glassy SiO_x at x = 1.5 (Si₄₄O₆₆ structural model), reaction Si-Si + H2 → Si-H + H-Si of one molecule with one Si-Si bond, d(Si–Si) = 2.36 Å, bond selected for a low-lying TS and product, attacked Si bonded to 2 O + 2 Si, leaving Si bonded to 2 O + 2 Si, angles 100°, 101°, 108° to the bond
functional: transition-state theory on r2SCAN+rVV10
remark: not checked against measurements; the glass is a bond-switching model; other bonds change too; may be several orders of magnitude too high; the highest of 2 saddles; no tunnelling or back reaction
log10 of the reaction rate constant k in s⁻¹ at 25 °C, starting from the molecular precursor state beside the bond: -10.6
log10 of the reaction rate per bond in s⁻¹ at 25 °C, in equilibrium with the gas at 1 bar: -23.6

(101) surface of α-cristobalite SiO₂ with 4.9 Q³ silanols/nm², band of the O-H stretch of hydrogen-bonded OH bonded to Hf and Si (one mode per cell) at the reacting site before the step O-HfI3* + H → O-HfI2* + HI (earlier: HfI4 binds at O-H and loses I as HI), in-plane cell area of 1.6 nm²
functional: r2SCAN+rVV10
average length of the stretching bonds: 0.980 Å
interatomic force constant along the bond axis, from the Cartesian Hessian: 41.9 eV/Å²
length of the H···O hydrogen bond: 2.10 Å

zinc blende AlP in No. 216, Niᵢ, charge state q = 0
functional: HSE06 (partly with r2SCAN force constants) + T-matrix and Boltzmann transport
remark: the same calculation in r2SCAN missed its lab check; rough, as an atom is too loosely held to be harmonic
n_defect for a 10% reduction in κL at 300 K: 1.1e+19 per cm³
n_defect for a 50% reduction in κL at 300 K: 1.8e+20 per cm³

rutile GeO₂ in No. 136, Co_{Ge}, spin-polarized, total moment 2 μB at charge state -1 and 3 μB at charge state -2, not the lowest-energy structure but a metastable one at charge state -1
functional: HISS
remark: a lower electronic state was found; from an extrapolated curve; such barriers missed their lab check, and real ones can be far lower
Eb,p (classical, CC diagram, q = -2 before capture): 0.86 eV

W(NtBu)2(NMe2)2 adsorbed on bare AlN(10-10), molecular adsorption, coverage 0.59 nm⁻²
functional: ωB97M-V//r2SCAN+rVV10
remark: not checked against measurements; at best metastable, as a reacted form is lower in r2SCAN+rVV10
electronic adsorption energy ΔE_ads, exothermic negative: -5.23 eV

aqueous cleavage of the Sn-O bond of Sn(CH3)2(OH)-OSn(OH)2CH3 (a cluster model of a tin-oxo resist) by water, pure-water hydrolysis, 3 explicit water molecules added
functional: PBE0-D3(BJ)/SMD//B3LYP-D4
remark: this method missed its lab check; rough, as its top isn't a saddle; the metal has fewer neighbors than in many solids, so may react far more easily than its film; the metal may hold too few waters; ωB97M-V's barriers on metals are below measured ones; forms with a further bridge, which can be much lower, were left out
overall free-energy barrier ΔG‡ (25 °C, largest climb from the reactants or any earlier minimum): 18.7 kJ mol⁻¹
per-bond log10 TST rate (rate in s⁻¹) in water alone at T = 25 °C: 9.5

near-interfacial V_O defect with one H atom added, a-HfO₂ on a-SiO₂, within non-crystalline SiO₂, 5.5 Å from interface no. 1
functional: HISS
remark: one site in one model; the passivant doesn't stay bonded at the defect; the same calculation in HSE06 missed its lab check
thermodynamic transition level ε(+3/+1) relative to the valence band maximum of amorphous HfO₂: 1.15 eV

the reaction AlH2(MeCp)* → AlH2* + (MeCp)* on Al-terminated D023-ZrAl3(110)
functional: r2SCAN+rVV10//rev-vdW-DF2
remark: the same calculation in rev-vdW-DF2 missed its lab check
activation energy (Ea) relative to the adsorbed reactant state: 0.68 eV
transition-state energy relative to the gas-phase reactant: -2.07 eV

non-crystalline In–Ga–Zn oxide with [In]:[Ga]:[Zn] = 1:1:2, Ga atom (with a share of the trapped electrons; neighbours O at 1.82, 1.87 and 1.91 Å; nearest metal Ga at 2.54 Å; 1.75 Å from the defect) at an O vacancy (charge 0; the missing O was bonded to 2 Ga and 1 Zn; nearest metals Ga at 1.5 Å, Ga at 1.7 Å, Zn at 2.0 Å, Zn at 3.5 Å and Ga at 3.6 Å)
functional: HSE06 ΔSCF on r2SCAN geometries
remark: not checked against measurements; a learned potential made the glass
XPS chemical shift ΔEb of the Ga 2p level relative to its mean in the defect-free film: -0.44 eV

a-Si₃N₄ with NH₂ and NH surface densities of 4.3 and 4.3 nm⁻², band of the symmetric N-C stretch of CH3 bonded to N (mixed with the rock of CH3 bonded to N; the higher in wavenumber of 2 such; 2 modes per cell) at the reacting site after the step N-H* + Hf(NMe2)4 → N-Hf(NMe2)3* + HNMe2, in-plane cell area of 1.2 nm²
functional: GGA-PBEsol
remark: such values missed their lab check in r2SCAN+rVV10; one small patch, and a learned potential made the glass; the product may have lower forms
intensity-weighted ⟨ν̃_harm⟩: 967 cm⁻¹

(110) facet of CuBr, reaction Cu* + PMe3(g) → Cu(PMe3)* at a top Cu atom (originally bonded to 3 Br), surface area of 1.78 nm² per cell
functional: HSE06-D3(BJ)//r2SCAN+rVV10
remark: not checked against measurements; the whole slab distorted, so it may not be the real surface
reaction energy for uptake of the ligand: -1.58 eV

(100)-oriented Si slab with a 2×1 reconstruction and every dimer atom singly terminated by Br, one impact of a neutral 25 eV Kr atom, impinging normally, impact parameters 0.93 Å (Br, 2.1 Å above the top) and 0.70 Å (Si, at the top), slab 0 K, at the peak-force instant for the projectile
functional: r2SCAN+rVV10 on r2SCAN geometries
remark: not checked against measurements; one trajectory, not a mean
E_pot − E_pot(slab at rest, projectile at ∞): 10.60 eV

reaction Ru(acac)2(CO)2* → Ru(acac)(CO)2* + acac* on Al-terminated RuAl(100) precovered with 11.2 H per nm², 1.61 nm² cell, acac: acetylacetonate
functional: RPBE//rev-vdW-DF2
remark: the saddle is mainly another motion than the bond's breaking
activation energy (Ea) relative to the adsorbed reactant state: 0.47 eV

HCOOH(ads) → HCOO(ads) + H(ads) on Mo(110) at an I precoverage of 5.3 nm⁻², in-plane cell area 1.12 nm²
functional: harmonic transition-state theory on RPBE//rev-vdW-DF2
remark: the layer rearranges into a higher form than its reference, and a lower one may exist; the reactant is unbound in this method, so this means little
log10 k_fwd (s⁻¹) at 200 °C: 13.0
log10 k_fwd (s⁻¹) at 300 °C: 13.1
log10 k_fwd (s⁻¹) at 400 °C: 13.1

short-circuited W(110)/Pca2_1-Hf₀.₅Zr₀.₅O₂(001)/W(110) heterostructure, 8 cation planes thick, ordered alloy, bcc W strained to fit the film, abrupt single-domain model, polarization relative to cubic fluorite, Mo replacing the metal in the top electrode's first plane
functional: PBEsol on r2SCAN+rVV10 geometries
remark: not checked against measurements; such voltages were far off in lab checks, mostly with the wrong sign
built-in potential difference at zero D field (electron SBH, top minus bottom): -0.13 V

glassy SiO_x at x = 1.75 (Si₄₀O₇₀ structural model), reaction Si-Si + HCl → Si-Cl + H-Si of one molecule with one Si-Si bond, one 2.3 Å bond picked to give a low product, attacked Si with 3 O + 1 Si and leaving Si with 3 O + 1 Si at 110°/110°/111° to the bond
functional: rev-vdW-DF2 on r2SCAN+rVV10 geometries
remark: the same calculation in r2SCAN+rVV10 missed its lab check on reaction energies; the glass is a bond-switching model
ΔrE relative to the infinitely separated molecule and glass, negative if exoergic: -0.72 eV

(100) face of MgO with no adsorbed species, one impact of a neutral 25 eV Ar atom, 0° (normal) incidence, 1.09 Å from O and 1.11 Å from Mg, both at zero depth, 0 K, depth below the topmost host atom, negative for positions above it
functional: r2SCAN molecular dynamics
remark: one trajectory, not a mean
projectile dNN (t = 1.2 fs): 4.02 Å
projectile dNN (t = 7.1 fs): 3.40 Å
projectile dNN (t = 13 fs): 2.79 Å
projectile dNN (t = 19 fs): 2.23 Å
projectile dNN (t = 25.5 fs): 1.77 Å
projectile dNN (t = 28.7 fs): 1.67 Å

a-In-Ga-O (cation ratio In:Ga = 3:1), O atom (bonded to 4 In at 2.09 to 2.31 Å), defect-free quenched configuration #8
functional: LAK on r2SCAN geometries
remark: such values missed their lab check; a learned potential made the glass
oxygen-17 quadrupolar coupling C_Q: 1.27 MHz

(Sc, F) co-substituted perovskite SrZrO₃ (1 Sc on Zr sites and 1 F on O sites per 8 formula units), lowest-energy config. found, stress = 0, SG P1, pseudocubic a ≤ b ≤ c, single domain, 0 K, const. strain
functional: LDA
remark: the same calculation in r2SCAN+rVV10 missed its lab check
directionally averaged static relative permittivity εr: 29.4
zero-frequency relative permittivity along a: 31.3
static εr along b: 28.5
static dielectric constant along c: 28.5

β-ZrF₄(100) bearing one additional ZrF₄ unit, reaction Zr(dmae)* + 3 F* → ZrF3(dmae)(g) (dmae = 2-dimethylaminoethoxide) at the added Zr atom (originally bonded to 6 F), surface area of 1.54 nm² per cell
functional: r2SCAN+rVV10
remark: not checked against measurements
energy change on desorption of the etch product: 2.88 eV

h-BN in P63/mmc, Be on B's site next to O on N's site, at the measured lattice, charge 0, atom: Be with 2 N at 1.53 Å and 1 O at 1.58 Å, part of the defect
functional: r2SCAN ΔSCF
remark: such values missed their lab check, which had only other elements; functionals differ on Be's initial-state shifts
Be 1s BE shift due to initial-state effects, relative to the Be-on-B defect at q = -1: 2.34 eV
core-hole screening contribution to the Be 1s binding-energy shift with respect to substitutional Be_B with charge -1: 0.14 eV

an extra Co atom in densified amorphous SiO2, charge -1, Fermi level at mid-gap, mean over cells' lowest sites
functional: r2SCAN+rVV10 on r2SCAN geometries
remark: not checked against measurements; the glass is a bond-switching model
formation energy in the Co-rich limit (bulk Co reference): 4.66 eV
solution energy relative to a free Co atom: -0.23 eV

gas-phase ligand exchange Cu(iPr-amd) + SiH2Cl2 → CuH + SiHCl2N(C(CH3)(NCH(CH3)2))(CH(CH3)2), iPr-amd: N,N'-diisopropylacetamidinate
functional: PBE0-D3(BJ)//ωB97X-D3(BJ)
remark: not checked against measurements
298 K reaction enthalpy: -34.9 kJ mol⁻¹

cubic GaP in No. 216, primary knock-on phosphorus atom, individual trajectory, 144-atom cell, T = 0 K, struck atom bound to 4 Ga atoms and given 13.1 eV of kinetic energy, directed about 3° from [100] and 52° from the direction of a bonding partner, Ga atom 4.2 Å forward along the recoil axis at a lateral offset of 1.8 Å
functional: HSE06 on r2SCAN geometries
remark: not checked against measurements
stored energy E_stored of the displacement damage after structural relaxation: 7.57 eV

TiO₂(001) (anatase, hydroxylated, terminal OH at 4.7 nm⁻²), Cl atom (bonded to Si) of intact adsorbed SiHCl3, θ = 0.78 nm⁻²
functional: r2SCAN ΔSCF on r2SCAN+rVV10 geometries
remark: its lab check passed, but had no case like this; the real surface's full reconstruction is left out
Cl 2p3/2 binding energy (referenced to the vacuum level of the adsorbate-free surface, calibrated to one measured line): 205.14 eV

RhAl in Pm-3m, Cd migration by the vacancy mechanism, on Rh's site, paired with a vacancy of Rh
functional: RPBE on r2SCAN geometries
remark: not checked against measurements; an upper bound; activation energies built on it missed their lab check
3D migration barrier: 3.13 eV
peak energy of the highest impurity–vacancy exchange step, measured from the most strongly bound impurity–vacancy pair: 1.20 eV

protonolysis reaction W(NH₂)Cl₅(g) + NH₃(g) → W(NH₂)₂Cl₄(g) + HCl(g)
functional: ωB97X-D3(BJ)
newly formed W–N bond distance in product 1: 1.95 Å
W–N Mayer bond order in the first product (new bond): 1.36
partial atomic charge (Hirshfeld) on W in product 1: 0.60 e
d(H–Cl) of the new bond in the second product: 1.28 Å
Mayer bond index for the H-Cl bond formed in the second product: 0.99

Co diffusion along the Σ11 (332)[1-10] symmetric tilt grain boundary in fcc Cu
functional: r²SCAN
remark: this method missed its lab check
segregation energy referenced to the solute's lowest-energy site in bulk Cu (negative values favor segregation): 0.00 eV

Ru2Al3 in I4/mmm, free-standing 0.65 nm thick (110) film, 3 atomic layers, 300 K, current along [1-10]
functional: RPBE on rescaled r2SCAN geometries
remark: not checked against measurements
conductance per unit width in the ballistic limit: 5.60 G₀/nm
ballistic conductance per unit area: 0.656 ×10¹⁵ S/m²
Sharvin conductance per unit area relative to the bulk value: 1.31
conductivity normalised by its bulk value at the same constant τ: 0.906

cubic GaSb in No. 216, Zn_Ga substitutional defect at a 90° Shockley partial with Ga core, Burgers vector 1/6⟨112⟩, line along ⟨110⟩, glide plane (111), core structure: glide set, with the double-period reconstruction, one defect per 17.3 Å of line
functional: r²SCAN
distance between Zn and its closest neighboring atom at the core, charge -1: 2.65 Å
Loewdin partial charge of the zinc atom at the dislocation core, for overall defect charge -1: 1.15 e
distance of the lowest-energy site from the dislocation core centre, charge state -1: 3.3 Å
Voronoi excess volume, before segregation, of its most favourable core site at charge -1: 6.4 %

single Br atom on a freestanding 1H-MoS₂ monolayer with one S vacancy in the top surface
functional: HSE06-D3(BJ) on r2SCAN+rVV10 geometries
remark: r2SCAN+rVV10 missed the one such barrier measured; bonds of the sheet break open; the atom probably desorbs more easily than it passes; partly strain, at r2SCAN+rVV10's lattice constant
activation energy for crossing the sheet downward from its landing site: 8.15 eV
penetration barrier from the landing site, approaching from below: 5.82 eV

orthorhombic TiSi in No. 62, Brᵢ, minimum-energy configuration, Br uptake from Br₂ gas
functional: RPBE on rescaled r2SCAN geometries
remark: not checked against measurements; the lowest interstitial has a host atom off its site, which may take a high barrier to reach; in the undisturbed crystal it would dissolve less, bind to vacancies more strongly and perhaps move faster; the small cell strains the interstitial, raising its energy
energy of solution ΔE_sol (ZPE not included): 6.47 eV
heat of solution with the ZPE correction calculated in r2SCAN: 6.50 eV